Within HSEsol, a freestanding sheet of NaSbSeTe (-1.2% uniaxial strain along a shortest lattice vector) is found to have an electron affinity of 4.4 eV.
trigonal TiMoSe₃Te (space group No. 156) was studied in r²SCAN+rVV10 (remark: doubtful: it includes the strain energy of another functional's geometry), where its formation energy equals -0.8 eV per atom.
orthorhombic ordered CsBaCl₁.₅Br₁.₅ (space group No. 25) (on the lattice of Cs2Pb2Cl3Br3) was studied in MS2 (remark: doubtful), where its hole mass (harmonic mean over directions) equals 1.165 m_e.
Within r²SCAN+rVV10, rhombohedral ordered In₀.₂₅Ga₀.₇₅P (space group No. 160) (+2.4% biaxial strain in the (11-20) plane, other dimensions held) is found to have a hole mass (harmonic mean over directions) of 0.242 m_e.
Within optB88-vdW, rhombohedral ordered Na₀.₅Li₀.₅Cl₀.₅Br₀.₅ (space group No. 160) (at 1 GPa) is found to have a volume of 21 Å³ per atom.
Hf4C3N (space group Pm-3m) was studied in GGA-PBE, where its formation energy equals -1.3 eV per atom.
Within PET-OMat-S (machine-learned potential), cubic CrGa₄ intermetallic (space group No. 229) is found to have a volume of 18 Å³ per atom.
Fe2Co4InAl (space group R-3m) (+2.4% biaxial strain in the (0001) plane) was studied in GGA-PBE, where its magnetic moment equals 1.3 μB per atom.
Within GGA-PBE, Ta4C5 (space group I4/m) (+1% biaxial strain in the (001) plane) is found to have a lattice constant a of 7.121 Å, a lattice constant c of 4.375 Å, a density of 11.74 g/cm³, a mean distance to the nearest neighbour of 2.178 Å, a shortest distance from C to its first shell of neighbours of 2.174 Å and a longest distance from C to its first shell of neighbours of 2.327 Å.
Within HSEsol, trigonal GeSc₄Te₇ (space group No. 164) (+1.6% biaxial strain in the (0001) plane, other dimensions held) is found to have a computed band gap of 1.2 eV.
monoclinic rubidium hydroxide (space group No. 11) (+1.5% biaxial strain in the (010) plane) was studied in GW (G0W0@PBE), where its computed smallest direct gap equals 5.786 eV.
trigonal ordered SnS₁.₇₅Se₀.₂₅ (space group No. 156) was studied in PBEsol+D3(BJ), where its hole mass (harmonic mean over directions) equals 0.559 m_e.
Within CHGNet 0.3.0 (machine-learned potential), orthorhombic LaCoO₂Se (space group No. 25) (remark: doubtful: it relaxed to a cell whose proportions differ from the given one's by over 8%; without LO-TO splitting) is found to have a highest zone-center phonon of 496 cm⁻¹.
Within GGA-PBE, FeBS3 (space group R-3c) is found to have a density of 3.881 g/cm³, a mean distance to the nearest neighbour of 1.899 Å, a lattice constant a of 5.534 Å, a lattice constant c of 15.76 Å and a mean distance from the S site to its first shell of neighbours of 1.803 Å.
Within GGA-PBEsol, monoclinic ordered GeS₀.₂₅Te₀.₇₅ (space group No. 6) is found to have a volume of 25 Å³ per atom.
A freestanding sheet of MnFeSSe was studied in GGA-PBEsol (remark: doubtful), where its density of states within about 0.2 eV of the Fermi level equals 0.521 states/eV per atom, its spin polarisation near the Fermi level equals -19.19 % and its largest spin moment on one atom equals 2.331 μB.
GeBi2Sb2Te7 (space group P-3m1) (+1.5% biaxial strain in the (0001) plane, other dimensions held) was studied in HSE06@PBE (remark: doubtful: the step to a band edge, which was taken from another method's bands, may not hold here), where its computed smallest direct gap equals 0.437 eV.
monoclinic In₆TeSSe₄ (space group No. 8) was studied in SevenNet-l3i5+D3(BJ) (machine-learned potential), where its bulk modulus equals 25 GPa.
Within HSE06 hybrid DFT, tetragonal WFe₂Al intermetallic (space group No. 139) is found to have a magnetic moment of 0.0 μB per atom.
ZrTi3Se8 (space group Cmmm) was studied in GGA-PBEsol (remark: doubtful: it includes the strain energy of another functional's geometry), where its formation energy equals -1.0 eV per atom.
monoclinic In₂AlPAs₂ (space group No. 8) (+1.6% uniaxial strain along [010]) was studied in DFT-LDA, where its volume equals 25 Å³ per atom.
Within DFT-LDA, GeSi5N8 (space group Pm) (-3% biaxial strain in the (001) plane) is found to have an electron effective mass of 0.74 electron masses.
Within GGA-PBE, monoclinic HfSn₃O₈ (hafnium tin oxide) (space group No. 10) is found to have a mean distance from the Sn site to its 6 nearest neighbours of 2.095 Å.
Within PET-MAD-S 1.6 (machine-learned potential), orthorhombic TiTaAl₆ intermetallic (space group No. 65) (+3% biaxial strain in the (001) plane) is found to have an energy relative to the unstrained cell of 23.86 meV/atom and a mean in-plane stress, positive in tension of 7.672 GPa.